DFT results

Formula, Case, Method, Remark, E_sol per Ce (fluorite CeO2 → monoclinic HfO2) [eV per Ce], "Change with doping in E_vac(high) − E_vac(low), with high and low denoting the faces as ranked before doping [eV]"
"freestanding Hf0.5Zr0.5O2 membrane with (100) faces and 6 cation layers, derived from the polar oIII polymorph (Pca2_1)", "polar axis c, Hf and Zr in alternate planes, 1×2 cell, bare, doped with 1 Ce for Hf per 51 Å² cell, dopants in the second cation layer at the face with the lower vacuum level before doping", LDA on r²SCAN+rVV10 geometries, not checked against measurements, 0.457, 0.05